Simulation summary

Q: What does r²SCAN give for Cu2BeSnS4 (I-42m)?
A: The highest phonon frequency is 558 cm-1, the highest longitudinal phonon frequency at gamma is 557 cm-1, the mean phonon frequency is 240 cm-1, the Debye temperature of the mean phonon frequency is 461 K, the widest phonon gap is 103 cm-1 and the zero point energy is 44.7 meV/atom.